Within r2SCAN+rVV10, orthorhombic Pb₃SnTi₁₂ in Imm2, orthorhombic is found to have a density of states within about 0.4 eV of the Fermi level of 1.079 states/eV per atom and an energy of mixing from Ti3Sn and Ti3Pb in the Cmcm structure of 0.264 meV/atom. Within rev-vdW-DF2, the Hf_{Sc} defect in hexagonal Sn₂Al₃RuSc₃ in P6̄2m, hexagonal (1 out of 9) is found to have a density of states within about 0.4 eV of the Fermi level of 0.349 states/eV per atom. Within PBEsol+U, the Ni_{Zn} defect (site 2 of 2) in orthorhombic Zn₃CdO₄ in Pmm2, orthorhombic (1 out of 12) is found to have a net spin moment of the cell of 2.028 μB and a largest spin moment on one atom of 1.716 μB. Pd3Au3Ag in P63/m was studied in DFT-PBEsol, where its energy of formation equals -0.06 eV/atom.